reaction Cu(hfac)(cod)(g) + 2/3 [AlH(CH3)2]3(g) → CuAl(s) + Al(hfac)(CH3)2(g) + cod(g) + 2 CH4(g), cod: 1,5-cyclooctadiene, hfac: hexafluoroacetylacetonate by RPBE//rev-vdW-DF2 (remark: this method missed its lab check, putting depositions too far uphill) -> electronic reaction energy -3.18 eV, reaction free energy with each gas at 1 bar (200 °C) -4.46 eV, reaction free energy with each gas at 1 bar (300 °C) -4.74 eV, reaction free energy with each gas at 1 bar (400 °C) -5.01 eV
reaction Pt(MeCp)(CH3)3(g) + 26 H2O2(g) → Pt(s) + 9 CO2(g) + 34 H2O(g) by r²SCAN+rVV10//rev-vdW-DF2 (remark: this method missed its lab check, putting depositions too far uphill) -> electronic reaction energy -84.26 eV, reaction free energy with each gas at 1 bar (200 °C) -94.84 eV, reaction free energy with each gas at 1 bar (300 °C) -96.94 eV, reaction free energy with each gas at 1 bar (400 °C) -98.97 eV
reaction Cu(hfac)2(g) + 2 Zn(C2H5)2(g) → Cu(s) + 2 Zn(C2H5)(hfac)(g) + C2H4(g) + C2H6(g), hfac: hexafluoroacetylacetonate by RPBE//rev-vdW-DF2 (remark: this method missed its lab check, putting depositions too far uphill) -> electronic reaction energy -2.22 eV, reaction free energy with each gas at 1 bar (200 °C) -2.97 eV, reaction free energy with each gas at 1 bar (300 °C) -3.13 eV, reaction free energy with each gas at 1 bar (400 °C) -3.28 eV
net process consuming one WF6(g) and 3/2 (CH3)3CNH2(g) and producing 9/8 CH3C(CH2)CH3(g), 3/2 HCN(g) and 6 HF(g) per atom of solid W deposited by RPBE//rev-vdW-DF2 (remark: this method missed its lab check, putting depositions too far uphill) -> electronic reaction energy 6.43 eV, reaction free energy with each gas at 1 bar (200 °C) 1.64 eV, reaction free energy with each gas at 1 bar (300 °C) 0.74 eV, reaction free energy with each gas at 1 bar (400 °C) -0.17 eV
reaction Ir(hfac)(CO)2(g) + 15/2 O3(g) → Ir(s) + 5/2 CF2O(g) + 9/2 CO2(g) + 15/2 O2(g) + HF(g), hfac: hexafluoroacetylacetonate by r²SCAN+rVV10//rev-vdW-DF2 (remark: this method missed its lab check, putting depositions too far uphill) -> electronic reaction energy -29.72 eV, reaction free energy with each gas at 1 bar (200 °C) -34.65 eV, reaction free energy with each gas at 1 bar (300 °C) -35.68 eV, reaction free energy with each gas at 1 bar (400 °C) -36.68 eV
reaction MoCl5(g) + 13 SiHCl3(g) → MoSi2(s) + 11 SiCl4(g) + 13/2 H2(g) by RPBE//rev-vdW-DF2 (remark: this method missed its lab check, putting depositions too far uphill) -> electronic reaction energy -3.33 eV, reaction free energy with each gas at 1 bar (200 °C) -4.22 eV, reaction free energy with each gas at 1 bar (300 °C) -4.35 eV, reaction free energy with each gas at 1 bar (400 °C) -4.49 eV
reaction Ni(iPr-amd)2(g) + 3 Al(N(CH3)2)3(g) → NiAl3(s) + HiPr-amd(g) + CH3CHCH2(g) + 9 CH3NCH2(g) + CH3CCH(g) + CH3CN(g) + 9/2 H2(g) + NH3(g), HiPr-amd: N,N'-diisopropylacetamidine, iPr-amd: N,N'-diisopropylacetamidinate by r²SCAN+rVV10//rev-vdW-DF2 (remark: this method missed its lab check, putting depositions too far uphill) -> electronic reaction energy 15.70 eV, reaction free energy with each gas at 1 bar (200 °C) 2.88 eV, reaction free energy with each gas at 1 bar (300 °C) 0.60 eV, reaction free energy with each gas at 1 bar (400 °C) -1.67 eV
reaction MoCp2Cl2(g) + CH3OH(g) → Mo(s) + 2 CpH(g) + CO(g) + 2 HCl(g) by rev-vdW-DF2 (remark: this method missed its lab check, putting depositions too far uphill) -> electronic reaction energy 2.78 eV, reaction free energy with each gas at 1 bar (200 °C) 0.18 eV, reaction free energy with each gas at 1 bar (300 °C) -0.28 eV, reaction free energy with each gas at 1 bar (400 °C) -0.74 eV